Simulation summary

## NiPtFe [P3m1], gallium on the platinum site (Ga(Pt)), with 11.1% gallium
GGA-PBEsol results
cell length a: 2.631 angstrom
unit cell dimension c: 6.260 angstrom
mean distance between the dopant and its 12 nearest neighbours: 2.633 angstrom
ΔV/V (per-atom volumes): -0.620 %